Simulation summary

| Compound | Method | Remark | Desorption rate constant at 200 °C, log10(k/s⁻¹) | Desorption rate constant at 300 °C, log10(k/s⁻¹) | Desorption rate constant at 400 °C, log10(k/s⁻¹) |
|---|---|---|---|---|---|
| Al(CH₃)₂Cl on aluminum-terminated D0₂₃-structured ZrAl₃(110) | detailed balance with unit sticking on r2SCAN+rVV10//rev-vdW-DF2 | the same calculation in rev-vdW-DF2 missed its lab check on binding energies; some starts fell apart, so it may be short-lived | 1.3 | 4.1 | 6.1 |
| C₂H₄ adsorbate on Ni₂Al₃(101̄1), Al-terminated | detailed balance with unit sticking on RPBE//rev-vdW-DF2 | the same calculation in rev-vdW-DF2 missed its lab check on binding energies | 4.6 | 6.7 | 8.1 |
| PH₃ on η2-CuAl(001), Al/Cu termination, axes chosen so that b < c < a | detailed balance with unit sticking on RPBE//rev-vdW-DF2 | the same calculation in rev-vdW-DF2 missed its lab check on binding energies | 13.1 | 13.4 | 13.5 |
| cyclo[CH2CH2CH2CH2CH2CH2CH2CH2] adsorbed on Al/Cu-terminated θ-CuAl2(101) | detailed balance with unit sticking on r2SCAN+rVV10//rev-vdW-DF2 | the same calculation in rev-vdW-DF2 missed its lab check on binding energies | 11.4 | 12.2 | 12.7 |